MoSi<sub>2</sub>, step running along the [1-10] direction on the (110) facet, unreconstructed single-height step, C11b lattice, vicinal (3 3 -2) slab with 11.7 Å terraces, edge termination ranked second in PBEsol energy at midway μ, least coordinated atom Si (5 neighbours), stoichiometric, the Si atom having 5 neighbours inside 3.13 Å / GGA-PBEsol / outward displacement from the bulk site (normal to the vicinal surface) 0.06 Å / mean change in its bond lengths from the bulk -1.3 %
bond cleavage in CH<sub>3</sub>OH* to yield CH<sub>2</sub>OH* and H* on Rh(111) with an acetylacetonate adlayer of 1.9 ligands nm⁻², 1.57 nm² cell, acac: acetylacetonate / harmonic transition-state theory on optB88-vdW//rev-vdW-DF2 (remark: the same calculation in rev-vdW-DF2 missed its lab check on clean surfaces' barriers; the barrier may be too high, as the path starts above the reactants' lowest state) / log10 of the forward rate constant in s⁻¹ (200 °C) 5.3 / log10 of the forward rate constant in s⁻¹ (300 °C) 6.6 / log10 of the forward rate constant in s⁻¹ (400 °C) 7.6 / log10 of the backward rate constant in s⁻¹ (300 °C, per site at unit coverages) 9.3
a-InGaZnO<sub>4</sub> slab with a surface OH concentration of 6.9 per nm², reaction OH* + EtSH → SEt* + H2O (surface group's replacement), calculated in a cell of 1.16 square nanometers / RPBE//r2SCAN+rVV10 (remark: not checked against measurements; one patch of a glass that a learned potential made) / activation barrier (from the adsorbed state) 0.46 eV / transition-state energy (relative to the separated reactants) 0.84 eV / reverse barrier (from the adsorbed products) 0.64 eV
α-cristobalite SiO2(101) with 4.9 single silanols per nm², In atom (in CH5InN; bonded to N and C, and to 2 O of the surface) of the adsorbed product of the step O-InMe2* + NH3 → O-InMe(NH2)* + CH4 (earlier: InMe3 binds at O-H and loses Me as CH4), coverage 0.61 per nm² / HSE06 ΔSCF on r2SCAN+rVV10 geometries (remark: not checked against measurements; the product may have lower forms) / core-level In 3d5/2 binding-energy shift (relative to In bonded to 3 C in gaseous InMe3) 0.70 eV
β-Si<sub>3</sub>N<sub>4</sub>(0001) with OH and NH coverages of 6.0 and 6.0 nm⁻², band of the bend of NH bonded to two Si (mixed with the torsion of OH bonded to Si; the lower in wavenumber of 2 such; 2 modes per cell) at the reacting site before the step O-H* + HfCl4 → O-HfCl3* + HCl, cell covering 1.5 square nanometres / HSE06-D3(BJ) (remark: such values missed their lab check in r2SCAN+rVV10) / harmonic wavenumber (intensity-weighted mean) 818 cm-1
hydroxylated m-HfO<sub>2</sub>(-111) with 2.3 terminal OH, 2.3 bridging OH and 2.3 H<sub>2</sub>O per nm², N atom (in C12H33HfN4; bonded to 2 C and Hf; one of 2 alike) of reacted Hf(NEtMe)4 (turned into C12H33HfN4 (with H from the slab, on Hf and O)), adsorbed at a surface density of 0.76 × 10¹⁴ per cm² / HSE06 ΔSCF on r2SCAN+rVV10 geometries (remark: not checked against measurements; other products may be lower) / core-level N 1s binding-energy shift (relative to N bonded to 2 C and Hf in gaseous Hf(NEtMe)4) -0.47 eV
SrHfO<sub>3</sub> perovskite with 2 Gd on Sr sites and 1 strontium vacancy per 8 f.u., unstressed, most stable arrangement identified, Pm space group / HSE06 on r2SCAN+rVV10 geometries (remark: not checked against measurements; 4f levels left out) / calculated band gap 5.93 eV
HfZrO<sub>4</sub> (space group Pc, No. 7), F–Sc complex (F<sub>O</sub>–Sc<sub>Hf</sub>), polar orthorhombic phase, Hf and Zr in alternate (001) planes, charge 0, on the O site with 2 Hf at 2.04 to 2.13 Å and 1 Zr at 2.17 Å, atom: Sc with 6 O at 2.11 to 2.31 Å and 1 F at 2.15 Å, part of the defect / r2SCAN ΔSCF (remark: such values missed their lab check, which had only other elements) / core-level Sc 2p binding-energy shift (relative to Sc on Hf's site at charge -1) 0.37 eV / initial-state part of the Sc 2p shift (relative to Sc on Hf's site at charge -1) 0.34 eV / final-state (screening) part of the Sc 2p shift (relative to Sc on Hf's site at charge -1) 0.03 eV
hydroxyl-terminated hexagonal La<sub>2</sub>O<sub>3</sub>(0001) with a surface OH density of 10.0 nm⁻², N atom (in C4H12N2Zr; bonded to 2 C and Zr; one of 2 alike) of the adsorbed product of the step O-H* + O-Zr(NMe2)3* → (O)2Zr(NMe2)2* + HNMe2 (earlier: Zr(NMe2)4 binds at O-H and loses NMe2 as HNMe2), adsorbed at a surface density of 0.83 × 10¹⁴ per cm² / r2SCAN on r2SCAN+rVV10 geometries (remark: one of several forms of this termination; the surface is metastable, as it has a lower form; the product may have lower forms; a little less sure, as it converged slowly) / Bader charge of N (with the core hole, counting its charge) -1.22 e / adsorbate's gain of Bader electrons with the core hole (which overstates the charge transfer) 0.22
zinc-blende ZnSe (space group F-43m), Al on Zn's site next to a vacancy of Zn, charge -1, Cs symmetry, local vibrational mode: the 3rd highest of 3 / PBEsol at r2SCAN's lattice / harmonic wavenumber (64-site cell, one k-point) 325 cm-1
third intermediate in the aqueous cleavage of the Ge-N bond of GeF3-NH2 (a cluster model of the oxidised surface of a nitride of Ge) by OH⁻, 3 further explicit waters, etchant at 1 mol/L, associative path; at this point: adduct / ωB97M-V/SMD//B3LYP-D4 / Ge-N Wiberg bond order (bond to the leaving group) 0.44 / intrinsic atomic orbital charge on the central Ge 1.78 e / intrinsic atomic orbital charge on the leaving N -0.75 e
Pd<sub>2</sub>Si (space group P-62m, No. 189), Fe at the Si position, most stable of the symmetry-inequivalent sites / optB86b-vdW on r2SCAN geometries (remark: not checked against measurements) / solution energy (against bulk Fe and bulk Si) 2.19 eV
clean Co(0001), Sn atom (bonded to 3 Co of the surface) of reacted SnCl4 (split into Sn (on Co) and 4 × Cl (on Co)), adsorbed at a surface density of 1.19 × 10¹⁴ per cm² / r2SCAN ΔSCF on r2SCAN+rVV10 geometries (remark: its lab check passed, but had no case like this; its calibration, in a metal, may not carry over; other products may be lower) / core-level Sn 3d5/2 binding energy (from the Fermi level, calibrated to one measured line) 484.70 eV
hydroxyl-covered monoclinic ZrO<sub>2</sub>(-111) with a bridging OH density of 4.5 × 10¹⁴ cm⁻², Cl atom (bonded to Mo; one of 2 alike) of intact adsorbed MoOCl4, adsorbed at a surface density of 0.75 × 10¹⁴ per cm² / PBEsol ΔSCF on r2SCAN+rVV10 geometries (remark: not checked against measurements; a bond of the surface opens) / core-level Cl 2p3/2 binding-energy shift (relative to Cl bonded to Mo in gaseous MoOCl4) -2.88 eV
amorphous SiO2 between TiN(001) electrodes with 1.7 more O per nm², added O atom (bonded to 6 Ti at 2.15 to 2.27 Å; 4.2 Å into the electrode from the electrode's outer plane) at O on N's site (4.2 Å into the electrode from the electrode's outer plane) in a stack / LAK ΔSCF on r2SCAN geometries (remark: atoms' shifts narrowly missed their lab check; one small model of the interface) / core-level O 1s binding energy (from the Fermi level, calibrated to one measured line) 531.54 eV
NiSi (space group Pnma, No. 62), C at a vacancy trap on the Ni sublattice, C coordinated by 4 Si and 1 Ni / r²SCAN / vibrational energy ħω of C in the fixed host (lowest of three modes) 64 meV / vibrational energy ħω of C in the fixed host (middle of three modes) 82 meV / vibrational energy ħω of C in the fixed host (highest of three modes) 83 meV
gaseous IrClBr3, name: tribromochloroiridium / G0W0@ωB97X-D3(BJ)//ωB97X-D3(BJ) (remark: not checked against measurements; a ground state's spin is unsure) / binding energy of occupied level 13 (counted from the highest, with levels of like energy grouped) 13.8 eV / binding energy of occupied level 14 (counted from the highest, with levels of like energy grouped) 14.2 eV / binding energy of occupied level 15 (counted from the highest, with levels of like energy grouped) 14.5 eV / binding energy of occupied level 16 (counted from the highest, with levels of like energy grouped) 14.8 eV / binding energy of occupied level 17 (counted from the highest, with levels of like energy grouped) 24.4 eV / binding energy of occupied level 18 (counted from the highest, with levels of like energy grouped) 24.7 eV
the reaction SiH3N(CH3)2* → N(CH3)2* + SiH3* on Si-terminated Mo3Si(110) precovered with 17.7 Mo per nm², 1.35 nm² cell / r2SCAN+rVV10//rev-vdW-DF2 (remark: the same calculation in rev-vdW-DF2 missed its lab check on clean surfaces' barriers; it may split as it lands; further bonds break past the saddle) / activation barrier from the adsorbed reactant 0.18 eV
V_N carrying 2 extra H atoms near the SiO<sub>2</sub> interface with the polar faces of GaN, SiO<sub>2</sub>/GaN interface 1, gallium-polar (0001) orientation of the GaN, 1.3 Å into the GaN / r²SCAN (remark: one site in one model; a metastable level in HSE06; the same calculation in HSE06 missed its lab check) / transition level above valence band of GaN (0/-1) 1.74 eV
F occupying the oxygen site in amorphous 3:1:1 In-Ga-Zn oxide, O site whose first coordination shell was Zn at 1.96, 2.06 and 2.14 Å plus In at 2.08 Å / r²SCAN (remark: a learned potential made the glass; not checked against measurements; one site in one model) / Fermi level, counted upwards from the conduction band minimum, at which the ion takes two electrons and parts into a neutral O vacancy and a distant ion (charge +1) 0.98 eV
amorphous gallium zinc oxide with an atomic Ga:Zn ratio of 1:1, O atom (neighbours Zn at 1.98 Å (which has 4 O), Zn at 1.98 Å (4 O), Zn at 2.01 Å (4 O), Zn at 2.03 Å (4 O); 2.69 Å from the defect) at an O vacancy (charge +2; the missing O was bonded to 1 Ga and 2 Zn; nearest metals Zn at 1.9 Å, Ga at 2.4 Å, Zn at 2.4 Å, Ga at 2.7 Å and Zn at 2.8 Å) / HSE06 on r2SCAN geometries (remark: such values missed their lab check; a learned potential made the glass) / quadrupole coupling C_Q of ¹⁷O -2.21 MHz / field-gradient asymmetry η 0.78
reactant complex (RC) of the protolysis Zn(C<sub>2</sub>H<sub>5</sub>)(NH<sub>2</sub>)(g) + NH<sub>3</sub>(g) → Zn(NH<sub>2</sub>)<sub>2</sub>(g) + C<sub>2</sub>H<sub>6</sub>(g), spin-zero state / ωB97X-D3(BJ) / H-C distance (bond that the reaction forms) 3.38 Å / H-C Mayer bond order (bond that the reaction forms) 0.00
otherwise clean (110)-oriented InSb surface, reaction AsH3(g) + Cl* → AsH2* + HCl(g) (exchange with a surface group; the molecule's H atom bonds to the surface group's Cl atom, and the rest of the molecule stays on the surface) at a surface In atom, neighbouring Sb capped by H, 1.80 nm² simulation cell / r2SCAN+rVV10 (remark: not checked against measurements; a higher saddle may lie on the way; the barrier may be largely the molecule's release from another site) / activation barrier (from the adsorbed state) 1.90 eV / transition-state energy (relative to the separated reactants) 1.22 eV / reverse barrier (from the adsorbed products) 0.89 eV
amorphous oxide with a metal composition of In:Ga:Zn = 2:3:1, Ga atom (bonded to 5 O; 2.64 Å from the defect) at interstitial H (charge -1; as a hydroxyl; nearest metals Zn at 2.4 Å, Ga at 2.6 Å, In at 2.7 Å, In at 2.8 Å and Ga at 3.0 Å) / r²SCAN (remark: such values missed their lab check; a learned potential made the glass; it may ionize in a larger cell; metals trap two of the electrons, and in HSE06 such forms are almost never as stable as charge +1; the sign means little, as η is near 1) / quadrupole coupling C_Q of ⁷¹Ga 10.7 MHz / field-gradient asymmetry η 0.98
aqueous conversion of [Y(C10H12N2O8)(H2O)2]⁻ (dodecahedral, singlet, ligand bound by 2 amine N and 4 carboxyl O) to [Y(C10H12N2O8)(H2O)]⁻ (pentagonal bipyramidal, singlet, ligand bound by 2 amine N and 4 carboxyl O), balanced by liquid water; ligand, in any protonation state: ethylenediaminetetraacetate / r2SCAN-D4/SMD//B3LYP-D4 with no outer waters (remark: not checked against measurements) / standard Gibbs energy change at 25 °C 11.6 kJ/mol
amorphous indium zinc oxide with an atomic In:Zn ratio of 1:2, Zn atom (bonded to 4 O; 3.71 Å from the defect) at an O vacancy holding one H (charge +1; as H on metal; the missing O was bonded to 4 Zn; nearest metals Zn at 1.9 Å, Zn at 1.9 Å, Zn at 2.0 Å, Zn at 2.5 Å and Zn at 3.5 Å) / r²SCAN (remark: such values missed their lab check; a learned potential made the glass) / quadrupole coupling C_Q of ⁶⁷Zn 17.2 MHz / field-gradient asymmetry η 0.11
α-WB / PBEsol + Boltzmann transport (remark: the same calculation in r2SCAN missed its lab check) / phonon-limited resistivity at 673 K (along a) 34.8 μΩ cm / phonon-limited resistivity at 673 K (along c) 48.6 μΩ cm / phonon-limited resistivity at 673 K (averaged over directions) 38.5 μΩ cm
stibnite Sb<sub>2</sub>S<sub>3</sub>, Ba at the Sb position, Wyckoff 4c, CN = 6 (S), d<sub>avg</sub> = 2.84 Å / HSE06 / distance from the Ba atom to its nearest neighbour, S (charge +1) 3.03 Å / displacement of the Ba atom from the lattice site (charge +1) 0.77 Å / distance from the Ba atom to its nearest neighbour, S (charge -1) 3.06 Å / displacement of the Ba atom from the lattice site (charge -1) 0.59 Å
GaAs (space group F-43m, No. 216), Be_i at the 90° Ga-core Shockley partial, Burgers vector 1/6⟨112⟩, line along ⟨110⟩, glide plane (111), core structure: glide set, with the double-period reconstruction, one defect per 16.0 Å of line / HSE06 on r2SCAN geometries (remark: not checked against measurements; includes the potential of a charged line, which depends on the cell) / transition level above the bulk valence band (+2/0, at the core) 0.89 eV
hydroxylated wz-ZnO(10-10) surface bearing 3.0 terminal and 3.0 bridging OH plus 3.0 H<sub>2</sub>O per nm², reaction O-H* + Ta(NMe2)5 → O-Ta(NMe2)4* + HNMe2 (first ligand exchange), cell cross-section 1.34 nm² parallel to the surface / r2SCAN+rVV10 (remark: crowded by its periodic images) / zero-point correction to the activation barrier (from the adsorbed state) -0.08 eV / zero-point correction to the transition-state energy (relative to the separated reactants) -0.10 eV
gas-phase dissociative ionization e⁻ + TeH(NHtBu) → TeH + NHtBu⁺ (rearranged) + 2 e⁻ / B2GP-PLYP-D3(BJ)//ωB97X-D3(BJ) (remark: not checked against measurements) / thermochemical threshold energy at 0 K 6.86 eV
(111) surface of CdF<sub>2</sub>, ligand transfer F* + TiCl4 → Cl* + TiFCl3, which hands Cl to a top Cd atom (originally bonded to 7 F), simulation cell with a 1.50 nm² cross-section parallel to the surface / RPBE//r2SCAN+rVV10 (remark: r2SCAN+rVV10 missed its lab check on barriers; a higher saddle may lie on the way) / activation barrier (from the adsorbed state) 0.42 eV / transition-state energy (relative to the separated reactants) 0.56 eV / reverse barrier (from the adsorbed products) 1.10 eV